## amorphous mixed oxide of indium, gallium and zinc in the atomic proportions 1:4:1, O atom (neighbours Ga at 1.93 Å (which has 4 O), Ga at 1.94 Å (4 O), In at 2.33 Å (5 O), In at 2.41 Å (5 O); 2.8 Å from the defect) at an O vacancy (charge +2; the missing O was bonded to 3 Ga; nearest metals Ga at 1.7 Å, Ga at 2.3 Å, Ga at 2.3 Å, Ga at 3.4 Å and Ga at 3.6 Å), spectrum broadened by 1 eV, photon energies calibrated using the experimental ZnO peak
r2SCAN with half a core hole results
remark: such values missed their lab check; a learned potential made the glass
oxygen K-edge XAS onset (0.25 Mb cross-section threshold): 532.31 eV
normalized first moment of the O K-edge XAS spectrum over 528–548 eV: 538.52 eV
1st peak energy in O K-XANES (of 3 peaks): 534.6 eV
O K-edge absorption peak energy (2nd of 3 peaks): 538.8 eV
O K-edge absorption peak energy (3rd of 3 peaks): 545.3 eV

## amorphous indium-zinc oxide (1:3 In:Zn), Zn atom (bonded to 4 O; 3.35 Å from the defect) at interstitial H (charge -1; as a hydroxyl; nearest metals Zn at 2.2 Å, Zn at 2.4 Å, Zn at 2.5 Å, Zn at 2.5 Å and Zn at 2.6 Å)
r²SCAN results
remark: not checked against measurements; a learned potential made the glass; it may ionize in a larger cell; metals trap two of the electrons, and in HSE06 such forms are almost never as stable as charge +1; without the cell's charged background, about 0.2 eV higher per unit of positive charge; with the core hole its sign may differ
initial-state Zn 1s core-level shift (CLS) from the mean Zn binding energy in the defect-free film: 0.03 eV
initial-state Zn 1s core-level binding energy shift relative to the same atom in the defect-free structure: 0.05 eV

## amorphous indium-zinc oxide (5:1 In:Zn), O atom (bonded to 1 In and 2 Zn; 2.59 Å from the defect) at an O vacancy (charge +2; the missing O was bonded to 1 In and 2 Zn; nearest metals Zn at 2.0 Å, Zn at 2.1 Å, In at 2.3 Å, Zn at 3.2 Å and In at 3.6 Å)
LAK on r2SCAN geometries results
remark: such values missed their lab check; a learned potential made the glass; the sign means little, as η is near 1
¹⁷O QCC (C_Q): 3.77 MHz

## bare IrO₂(110) surface, etch step SF6(g) → 3 F (each on 1 Ir) + SF3 (on 1 O) (SF6 breaking its S-F bond), 1.20 nm² slab cell
rev-vdW-DF2//r2SCAN+rVV10 results
remark: not checked against measurements; a structure isn't fully relaxed
activation energy Ea, referenced to the adsorbed state: 0.00 eV
transition-state energy relative to the separated reactants: -0.39 eV
overall barrier (largest rise from any state to a later one): 0.00 eV

## Ni(111) clean surface, reaction AlMe3 → AlMe2* + Me* (dissociative adsorption), in-plane supercell area 0.83 nm²
rev-vdW-DF2//r2SCAN+rVV10 results
remark: not checked against measurements
adsorption energy before reaction (negative if bound): -1.44 eV
energy change on going from the separated reactants to the product: -1.80 eV

## a-Si:H (10% H, H₁₂Si₁₀₈ cell), reaction Si-H + NH3 → Si-NH2 + H2 of one molecule with one Si-H bond, at one 1.5 Å bond picked as typical, with the attacked Si bonded to H at 1.50, Si at 2.33, Si at 2.35 and Si at 2.48 Å, and the leaving H to 1 Si, with the molecule beside it, before it reacts
r2SCAN+rVV10 results
remark: a learned potential made the glass; other bonds change too; the molecule is no longer intact at the start
internuclear distance r between the attacked silicon and the leaving hydrogen: 2.56 Å
r(Si_attacked–N_molecule): 1.91 Å
separation between the incoming molecule's N and the transferred H: 1.03 Å
r(H···H) between the transferring and leaving atoms: 2.15 Å

## oxygen impurity diffusion along the Σ7 [1̄11](321) STGB of FCC copper
r²SCAN results
remark: this method missed its lab check
migration activation energy Em of the O interstitial along [1̄11]: 0.57 eV
migration activation energy Em of the O interstitial along [14̄5]: 0.57 eV

## H-covered 2×1 reconstruction of diamond(001), reaction NH2(g) + H* → NH3(g) (abstraction by a radical) at a surface C atom, in-plane supercell area 1.01 nm²
rev-vdW-DF2//r2SCAN+rVV10 results
remark: r2SCAN+rVV10 missed its lab check on barriers
Ea (relative to the adsorbed state): 0.06 eV
transition-state energy relative to the separated reactants: -0.13 eV
backward barrier from the adsorbed products: 0.39 eV
effective energy barrier including the desorption step (largest climb from any state to any later state): 0.23 eV

## Ru(Me-amd)2(CO)2 adsorbed on Ru(0001) precovered with 5.0 H per nm², 1.59 nm² cell, Me-amd: N,N'-dimethylacetamidinate
rev-vdW-DF2 results
remark: the search may have missed a lower arrangement of the layer
longest Ru–C bond in the adsorbed species: 2.17 Å
longest C–O bond in the adsorbed species: 1.21 Å

## Ti_W defect 5.1 Å beneath the Si-terminated surface of tetragonal WSi₂(112)
rev-vdW-DF2 results
d_min(Ti–W): 3.20 Å

## amorphous gallium-zinc oxide (5:1 Ga:Zn), Ga atom (bonded to 4 O; 3.74 Å from the defect) at an O vacancy (charge +2; the missing O was bonded to 3 Ga; nearest metals Ga at 1.6 Å, Ga at 2.2 Å, Ga at 2.6 Å, Ga at 3.3 Å and Ga at 3.4 Å)
r²SCAN results
remark: such values missed their lab check; a learned potential made the glass; includes a lasting rearrangement of the glass
⁷¹Ga quadrupolar coupling constant C_Q: -22.7 MHz
asymmetry parameter η of the electric field gradient tensor: 0.54

## aqueous cleavage of the Hf-O bond of Hf(OSiH₃)₂(OH)-OSiH₃ (a cluster model of a silicate of Hf) by water, extra explicit H2O: 3, medium: pure water, reaction: hydrolysis
PBE0-D3(BJ)/SMD//B3LYP-D4 results
remark: this method missed its lab check; the change with temperature is unreliable; the metal has fewer neighbors than in many solids, so may react far more easily than its film; the metal may hold too few waters; ωB97M-V's barriers on metals are below measured ones; forms with a further bridge, which can be much lower, were left out
decadic logarithm of the Eyring–Polanyi rate per bond in s⁻¹ at 80 °C in neat water: 5.3
decadic logarithm of the Eyring–Polanyi rate per bond in s⁻¹ at 160 °C in neat water: 6.5

## amorphous gallium-zinc oxide (1:1 Ga:Zn), O atom (bonded to 2 Ga and 1 Zn; 2.42 Å from the defect) at interstitial H (charge -1; as a hydroxyl; nearest metals Zn at 2.5 Å, Zn at 2.6 Å, Zn at 3.0 Å, Ga at 3.0 Å and Zn at 3.2 Å)
HSE06 on r2SCAN geometries results
remark: such values missed their lab check; a learned potential made the glass; metals trap two of the electrons
¹⁷O QCC (C_Q): 4.83 MHz

## HfZrO₄ (HZO) (space group No. 7), sulfur-on-oxygen substitution (S_O), polar orthorhombic phase, Hf and Zr in alternate (001) planes, charge -1, spin 1/2, on the O site with 1 Hf and 2 Zr at a mean 2.11 Å, about C1 symmetry, nucleus: S with 2 Zr at 2.37 to 2.41 Å, 2 Hf at 2.47 to 3.00 Å and 2 O at 2.62 to 2.72 Å, part of the defect, 2.37 Å from the atom with the most spin
DD-PBE0 on HSE06 geometries results
remark: the isotropic part lacks core polarization
A_iso(³³S): -3.61 MHz
³³S axial hyperfine coupling constant b (where A∥ = a + 2b): -0.21 MHz

## α-Ga₂O₃ (R-3c) containing 1.3×10²¹ cm⁻³ substitutional Zr on Ga sites (3.12% site fraction), periodic dopants in charge state q = 0, undoped lattice parameters from r2SCAN, w/o SOC
HSE06 on r2SCAN geometries results
remark: not checked against measurements
band velocity at the Fermi surface normalized to the undoped band's (corrected for the dopant array's band folding): 0.99
band-unfolding weight on the Fermi surface: 95 %
Zr character of the band at the Fermi surface: 1.7 %
fraction of the band on the replaced host atom prior to doping, at the Fermi surface: 1.6 %

## P diffusion along the Σ5 (001) twist grain boundary in fcc Ir
PBEsol results
remark: the same calculation in r2SCAN missed its lab check
ΔE_seg (reference: most stable solute site in bulk Ir, negative = segregation favored): -1.51 eV

## interstitial oxygen near the interface between amorphous Al₂O₃ and monolayer MoS₂, d = 5.5 Å from interface 1 into a-Al₂O₃, first shell: 2 Al / 1 O (charge +1), 3 Al (charge -2)
HSE06+D3(BJ) results
remark: one site in one model; a metastable level; not converged with the cell's size; its depth differs with its charge; this method missed its lab check; includes rebonding
offset ΔQ of the potential energy minima in the configuration coordinate diagram, -1/-2: 9.8 amu^½ Å

## InAs (F-43m) with Pb replacing 3.12% of the In atoms (5.6×10²⁰ cm⁻³), periodically repeated neutral impurity, at the pure host's r2SCAN+rVV10 lattice constants, SOC not included
r²SCAN results
remark: not checked against measurements; its carriers are neither clearly free nor bound
relative conduction band velocity at EF assuming one electron per dopant (doped over undoped, with the dopant-array band-folding correction): 0.94
Bloch spectral weight of the unfolded CB where EF would lie if each dopant donated one electron: 61 %
projection of the conduction band onto Pb atoms at the Fermi energy for one electron per dopant atom: 2.2 %
host CB weight on the substitution site before doping (at EF for one electron per dopant): 2.0 %

## ZrO₂ (Pca2₁) doped with Sn at 6.25% of the cation sublattice, (001) film, -2% biaxial strain, Zr₃₀Sn₂O₆₄ SQS cell, single domain, axis 1 = long axis, axis 3 ∥ P (fluorite reference)
PBEsol results
remark: not checked against measurements
stiffness tensor element c11: 420 GPa
stiffness tensor element c22: 377 GPa
stiffness tensor element c33: 389 GPa
stiffness tensor element c23: 143 GPa
stiffness tensor element c13: 130 GPa
stiffness tensor element c12: 188 GPa

## TiB2 (space group P6/mmm), Mn on Ti's site
PBEsol on r2SCAN geometries results
magnetic moment on the Mn atom: 2.18 Bohr magnetons

## Ru occupying Al sites at the coincidence-lattice interface of NiAl(110) against Ta-terminated TaN(0001) (WC structure), lowest-energy site, one solute atom per 1.51 nm², 13:20 surface unit cell match, twist angle 16.1°, TaN strain 1.5% and -0.6%
r²SCAN results
remark: an idealized interface, with no sites tried inside the TaN
smallest Ru-Al spacing around the Ru solute: 2.45 Å
smallest Ru-Ta spacing around the Ru solute: 2.47 Å
smallest Ru-Ni spacing around the Ru solute: 2.54 Å
Bader charge of the Ru solute: -1.25 e
Ru solute Voronoi volume: 13.8 Å3

## Si (silicon) (space group No. 227), palladium replacing silicon at the Shockley partial of 90° character, Burgers vector 1/6⟨112⟩, line along ⟨110⟩, glide plane (111), core structure: glide set, with the double-period reconstruction, one defect per 15.4 Å of line
HSE06 on r2SCAN geometries results
remark: not checked against measurements
most stable charge state at the dislocation core with the Fermi level at mid-gap: 0.00 e
stable q (bulk site, EF − EV = Eg/2): 0.00 e
0/-1 charge-state transition energy at the dislocation core, referenced to the bulk valence band edge: 0.82 eV
-1/-2 charge-state transition energy at the dislocation core, referenced to the bulk valence band edge: 0.93 eV
charge transition level ε(+2/+1) in the bulk, relative to the VBM: 0.07 eV
charge transition level ε(+1/0) in the bulk, relative to the VBM: 0.36 eV

## cation–anion co-doped tetragonal HfO₂ (P42/nmc) with Y on 3.12% of cation sites and H on 1.56% of anion sites, unstressed, disorder represented by a single Hf₃₁YO₆₃H quasirandom cell
PBEsol results
remark: the same calculation in r2SCAN+rVV10 missed its lab check
energy difference from the polar Pca2_1 phase, E − E(Pca2_1): 69.5 meV per formula unit

## α-cristobalite SiO₂(101) surface with 4.9 single silanol groups per nm², band of the Si-O stretch of OH bonded to Si (mixed with the motion of the slab's own bonds; 2 modes per cell) at the reacting site after the step O-H* + Si(nPr)Cl3 → O-SiCl3* + C3H8, 1.6 nm² per periodic cell
PBEsol results
remark: not checked against measurements; the product may have lower forms; rough, from few k-points
sum of the two in-plane components of the infrared intensity per cell: 160 km/mol